Calculated properties

Formula & Space group & System & Functional & Typical nearest-neighbor distance d(Mo–Mo) [Å] & Typical separation of Mo from its nearest Ir neighbour [Å] & Typical nearest-neighbor distance d(Ir–Ir) [Å] \\
\hline
Ir (iridium) & Fm$\bar{3}$m & randomly distributed substitutional Mo on Ir sites, 2.9 per 100 lattice sites & GGA-PBEsol & 4.50 & 2.68 & 2.70 \\